Calculated properties

Compound; Symmetry; Theory; Remark; Mixing enthalpy with respect to R3m KNbO₃ and R3m NaNbO₃ [meV per atom]
K₂NaNb₃O₉; P3m1; PBEsol; doubtful: it includes the strain energy of another functional's geometry; 1.251